Computed values

[EAM (force field)] C15 ZrMo2 in Fd-3m, +1.6% biaxial strain in the (001) plane, other dimensions held: softest optical mode frequency at q = 0 (negative if unstable) = 120.0 cm-1
[PBE] tantalum oxide Ta2O5 in Cmmm, uniaxial strain ε = -1.5% along [100]: softest optical mode frequency at q = 0 (negative if unstable) = -30.56 cm-1